DFT results

[r2SCAN+rVV10+SOC] NbW2S3Te3 (space group #8), selenium at the sulfur position (Se_S) (site 2 of 3), substitution level 1/9 (remark: doubtful: it includes the strain energy of another functional's geometry): substitution energy = 0.53 eV
[r²SCAN] CdZn5S4Te2 (space group #156), phosphorus at the sulfur position (P_S) (site 4 of 4), substitution level 1/16: substitution energy = 2.19 eV
[N12] magnesium metavanadate (space group #12), arsenic at the oxygen position (As_O) (2-fold site), substitution level 1/36 (remark: doubtful: it includes the strain energy of another functional's geometry): substitution energy = 5.70 eV
[GGA-PBEsol] alpha-PbO2 (space group Pbcn), S substituting for O, 1 in 16: substitution energy = 2.31 eV